Calculated properties

[PET-OMat-S (machine-learned potential)] HfTaRh6 (P4/mmm): elastic stiffness constant C44 = 171.4 GPa, ν (Hill average) = 0.265, longitudinal wave velocity of the polycrystalline aggregate = 5.557 km s⁻¹, vt (polycrystal) = 3.143 km s⁻¹, Debye characteristic temperature from elastic data = 421.9 K
[SevenNet-l3i5 (machine-learned potential)] FeNiP (P4/nmm): elastic stiffness constant C44 = 43.21 GPa, ν (Hill average) = 0.370, longitudinal wave velocity of the polycrystalline aggregate = 5.940 km s⁻¹, vt (polycrystal) = 2.697 km s⁻¹, Debye characteristic temperature from elastic data = 409.0 K
[Stillinger-Weber (force field)] Cd6ZnS7 (R3m): elastic stiffness constant C44 = 37.41 GPa, ν (Hill average) = 0.243, longitudinal wave velocity of the polycrystalline aggregate = 5.047 km s⁻¹, vt (polycrystal) = 2.941 km s⁻¹, Debye characteristic temperature from elastic data = 336.6 K
[PET-MAD-S 1.6 (machine-learned potential)] ordered Ge0.8Sn0.2S0.2Se0.8 (R3m) (remark: doubtful: it relaxed to a cell whose proportions differ from the given one's by over 8%): elastic stiffness constant C44 = 31.49 GPa, ν (Hill average) = 0.227, longitudinal wave velocity of the polycrystalline aggregate = 3.243 km s⁻¹, vt (polycrystal) = 1.927 km s⁻¹, Debye characteristic temperature from elastic data = 219.6 K
[PET-OMat-S (machine-learned potential)] Mg3Cu4Al (P4/mmm): elastic stiffness constant C44 = 69.33 GPa, ν (Hill average) = 0.285, longitudinal wave velocity of the polycrystalline aggregate = 5.122 km s⁻¹, vt (polycrystal) = 2.810 km s⁻¹, Debye characteristic temperature from elastic data = 379.1 K
[PET-OMat-S (machine-learned potential)] Ca4CuZn (P4/mmm): elastic stiffness constant C44 = 16.44 GPa, ν (Hill average) = 0.248, longitudinal wave velocity of the polycrystalline aggregate = 4.084 km s⁻¹, vt (polycrystal) = 2.363 km s⁻¹, Debye characteristic temperature from elastic data = 252.9 K
[SevenNet-l3i5 (machine-learned potential)] SrAuGa3 (I4mm): elastic stiffness constant C44 = 14.53 GPa, ν (Hill average) = 0.389, longitudinal wave velocity of the polycrystalline aggregate = 3.163 km s⁻¹, vt (polycrystal) = 1.347 km s⁻¹, Debye characteristic temperature from elastic data = 162.0 K
[LDA] HfAuGa (F-43m): elastic stiffness constant C44 = 77.30 GPa, ν (Hill average) = 0.325, longitudinal wave velocity of the polycrystalline aggregate = 4.231 km s⁻¹, vt (polycrystal) = 2.155 km s⁻¹, Debye characteristic temperature from elastic data = 267.7 K
[MACE-MPA-0 (machine-learned potential)] Ga5N4Sb (I-4m2) (remark: doubtful: it relaxed to a cell whose proportions differ from the given one's by over 8%): elastic stiffness constant C44 = 3.16 GPa, ν (Hill average) = 0.406
[GFN1-xTB (tight binding)] ordered GaP0.25As0.5Sb0.25 (I-4): elastic stiffness constant C44 = 37.58 GPa, ν (Hill average) = 0.287, Vickers hardness (empirical model) = 4.448 GPa, longitudinal wave velocity of the polycrystalline aggregate = 4.499 km s⁻¹, vt (polycrystal) = 2.457 km s⁻¹, Debye characteristic temperature from elastic data = 280.0 K
[GGA-PBEsol] Cd2Zn4S3Te3 (P3m1): elastic stiffness constant C44 = 16.04 GPa, ν (Hill average) = 0.337, longitudinal wave velocity of the polycrystalline aggregate = 3.937 km s⁻¹, vt (polycrystal) = 1.953 km s⁻¹, Debye characteristic temperature from elastic data = 222.4 K
[PET-OMAD-S (machine-learned potential)] Al2S2Se (I4_1md): elastic stiffness constant C44 = 22.58 GPa, ν (Hill average) = 0.205, longitudinal wave velocity of the polycrystalline aggregate = 4.567 km s⁻¹, vt (polycrystal) = 2.781 km s⁻¹, Debye characteristic temperature from elastic data = 316.8 K